Simulation summary

Calculations on hafnium replacing tungsten (Hf_W) in WMo5Co7 (#160) (1 in 4) with GGA-PBEsol yield a substitutional energy of -0.85 eV. With LDA, we obtain for Sc substituting for Ca in CaWO4 (I41/a) (1 in 8) (remark: doubtful) a net spin magnetic moment per cell of 0.334 Bohr magnetons and a maximum site-projected spin moment of 0.083 Bohr magnetons. Calculations on neutral interstitial oxygen (O_i) in Cs2LaLuS4 (#164) (32-atom cell, from the pure elements) with r²SCAN yield a defect formation enthalpy ΔHf of -0.85 eV. Calculations on neutral interstitial hydrogen (H_i) in Ba2MgBiO6 (#225) (30-atom cell) with r²SCAN yield a density of states N(E) averaged over approximately EF ± 0.4 eV of 0.628 states/eV per atom. Calculations on the RuPt(11-20) surface (#187) (5.5 Å film) with LDA (remark: doubtful: it includes the strain energy of another functional's geometry) yield a specific surface energy of 2.86 J/m2. Calculations on the CdZnO2(100) surface (#33) (14.7 Å film) with r²SCAN yield an electron affinity (EA) of 5.00 eV. With HSEsol+SOC, we obtain for Cu4In2SnSb (Pm) a density of states N(E) averaged over approximately EF ± 0.4 eV of 0.271 states/eV per atom. Calculations on Sc4Co (#87) with GAM yield a formation enthalpy of -0.01 eV/atom. With rev-vdW-DF2, we obtain for a slab cut parallel to the (100) plane of LaPdSb2 (about 9 Å thick, with As for the outermost Sb) a workfunction of 3.78 eV. Calculations on W2BC2 (Imm2) with N12 (remark: doubtful: the cell and its end members may not have kept one structure) yield a ΔH_mix relative to W2B3 (Imm2) and W2C3 (Imm2) of 4.721 meV atom⁻¹. Calculations on the (001) surface of ZrTiGe (I4/mmm) (7.4 Å film) with PBEsol+DMFT yield a largest screened d-shell local moment in the paramagnetic phase of 0.315 Bohr magnetons, a maximum equal-time d-shell moment of 1.645 Bohr magnetons and a quasiparticle mass enhancement of 1.179. Calculations on MgSeO4 (I-4) with LDA yield an electron effective mass of 0.65 m0. Calculations on the (100) surface of CrCu8 (I4/mmm) (7.6 Å film) with GGA-PBEsol yield a workfunction of 4.60 eV. Calculations on the (101) surface of NbAu2Zn3 (P4/mmm) (8.3 Å film) with MACE-MPA-0 (machine-learned potential) yield a specific surface energy of 1.07 J/m2. Calculations on Na2MnBr2Cl2 (#25) with r²SCAN yield a calculated band-gap energy of 3.19 eV. With MACE-MPA-0 (machine-learned potential), we obtain for Mg2RhAu (#123) an isotropic shear modulus μ (Hill approximation) of 38.98 GPa, a VRH Young's modulus of 101.8 GPa, an elastic modulus C11 of 115.9 GPa, an elastic modulus C12 of 73.85 GPa, an elastic modulus C13 of 72.52 GPa and an elastic modulus C33 of 118.8 GPa.